Calculated properties

Crystal	System	Functional	Remark	log10 uptake rate ratio (bare Si to SiOCH) at 250 °C	log10 uptake rate ratio (bare Si to SiOCH) at 400 °C	log10 uptake rate ratio (bare Si to SiOCH) at 550 °C
bare Si(100), with buckled dimers (p(2×2)) versus methylated amorphous SiO2 (a model of SiOCH), with 2.8 Si-CH3 and 1.4 OH per nm²	initial uptake of SnCl4 with no inhibitor, under 10 Pa of precursor	transition-state theory on rev-vdW-DF2//r2SCAN+rVV10 (no better than guessing on published processes)	this method missed its lab check on sticking probabilities; first steps on ideal surfaces, not a film's selectivity; one patch of a glass that a learned potential made; the slab may have a lower form; this approach missed its lab check on selectivity; uptake on bare Si may be too high	6.8	6.2	5.8